the elementary step SiFCH₃* → CH₃* + SiF* on CoSi(100) with mixed Co/Si termination was studied in harmonic transition-state theory on r2SCAN+rVV10//rev-vdW-DF2 (remark: the same calculation in rev-vdW-DF2 missed its lab check on barriers; the slab's lower magnetic state isn't used), where its log10(kf/s⁻¹) at 200 °C equals 3.5, its log10(kf/s⁻¹) at 300 °C equals 4.9, its log10(kf/s⁻¹) at 400 °C equals 5.9 and its log10 of the reverse rate constant in s⁻¹ at 300 °C, per site at unit coverages equals 7.9. Within PBEsol (partly with r2SCAN force constants) + T-matrix and Boltzmann transport, a phosphorus atom occupying a hafnium lattice site (P(Hf)) in monoclinic hafnium(IV) oxide (charge -1, P relaxed off the site, no free-carrier scattering, 1e20 defects/cm³) (remark: the same calculation in r2SCAN missed its lab check on dopants that give free carriers; the defect's scattering is probably a little low; the host's anharmonic force constants fit less well than usual) is found to have an average phonon-defect scattering rate at 1.5 THz of 3.1 ns⁻¹, an average phonon-defect scattering rate at 2 THz of 11 ns⁻¹, an average phonon-defect scattering rate at 3 THz of 44 ns⁻¹, an average phonon-defect scattering rate at 4 THz of 76 ns⁻¹, an average phonon-defect scattering rate at 6 THz of 89 ns⁻¹ and an average phonon-defect scattering rate at 8 THz of 120 ns⁻¹.